Calculated properties

Formula; Space group; System; Functional; Remark; E_vac − E_VBM [eV]; measured
BiSb3Se4Te2; Pm; sheet, 1 layer; HSE06@PBE; -; 5.84; -
hexagonal MoSeTe; P6_3mc, No. 186; 2D sheet, layer number N = 1; PBE+D3(BJ); doubtful; 4.74; -
magnesium tetrahydroaluminate; -; 2D sheet; HSE06; -; 8.67; -
zirconium oxide; -; slab model of the (100) surface, ~8 Å thick; PBEsol; -; 7.34; -
alpha-cristobalite-like carbon dioxide; P4_12_12, No. 92; (100) face, film thickness 6.1 Å; PBEsol; -; 9.37; -
zinc blende Si0.5Ge0.5; -; (110) face, 13.7 Å thick hydrogen-passivated film; LDA; -; 4.55; -
GeSiO4; Cmmm; (010) surface, 12.4 Å film; LAK; -; 8.21; -
rock salt lead monotelluride; Fm-3m, No. 225; (001) face, film thickness 16.1 Å; HSE06; -; 4.77; PbTe (Fm-3m): ionisation energy 5 eV (sum of gap and electron affinity)
zinc-blende InSb; F-43m; (110) surface, 7.0 Å film; PBE; -; 4.60; ionisation energy 4.84 eV (single crystal, (110) face, 1x1 surface)
hexagonal TiSSe; P6_3mc, No. 186; 2D sheet, layer number N = 1; r²SCAN+rVV10; -; 6.48; -
zinc blende ZnSe; F-43m, No. 216; (110) face, film thickness 10.0 Å; HSE06@PBE; -; 6.34; ionisation energy 6.82 eV ((110) face, photothreshold)
orthorhombic SiMoN2H4; Amm2, No. 38; 2D sheet, 2-layer-thick film; LDA; -; 6.36; -
rhombohedral Bi2SSeTe; R3m, No. 160; 2D sheet, 2-layer-thick film; r²SCAN+D3(BJ)+SOC; doubtful; 5.59; -
M'-yttrium orthotantalate; -; (010) face, film thickness 10.8 Å; PBEsol; -; 7.62; -
monoclinic ordered W0.5Mo0.5S2; Cm, No. 8; 2D sheet, 2-layer-thick film; PBE+D3(BJ); doubtful; 5.26; -
hieratite (potassium silicofluoride); -; (110) face, film thickness 5.7 Å; PBE0@PBE; -; 10.51; -
cubic diamond (carbon); -; (110) face, 20.1 Å thick hydrogen-passivated film; HSE06@PBE; -; 3.52; -
KNaTe; Pnma; (001) surface, 18.8 Å film; PBEsol; -; 3.59; -
rutile HfO2; P42/mnm; (001) surface, 8.0 Å film; LDA; -; 5.55; -
antimony(III) selenide; -; 2D sheet; revPBE+D3(BJ); -; 5.32; -
B4C2SeS; -; 2D sheet; HSE06@PBE; doubtful; 4.61; -
arsenic(III) telluride; -; neutral Te(As) defect in a sheet, 30-site supercell; r2SCAN; doubtful; 4.69; -
PbBi2Te4; R3m; sheet, 1 layer; LDA; doubtful; 5.66; -
rhombohedral lutetium gallium oxide (LuGaO3); R3c, No. 161; (11-20) face, film thickness 5.4 Å; PBE; -; 6.30; -
rock-salt MgSe; Fm-3m; (110) surface, 9.7 Å film; PBEsol+D3; -; 4.73; -
CdI2-type hafnium(IV) sulfide; -; 2D sheet, 2-layer-thick film; MS2; -; 6.61; -
molybdenum(IV) sulfide; -; neutral Vac(Mo) defect in a sheet, with -2.4% equibiaxial in-plane strain applied to a 36-atom cell; RPBE; -; 5.33; -
cubic tin difluoride; Fm-3m, No. 225; (111) face, film thickness 16.7 Å; PBEsol; -; 5.61; -
2H-germanium carbide; -; (10-10) face, 8.4 Å thick hydrogen-passivated film; r2SCAN; -; 4.54; -
rock-salt NaF; Fm-3m; (001) surface, 11.6 Å film; HSE06@PBE; -; 8.63; -
AsSbBr3I3; -; 2D sheet; PBE; doubtful; 6.74; -
Ga3Al2P3As2; Imm2; (100) surface, 3.9 Å film; PBE; -; 5.35; -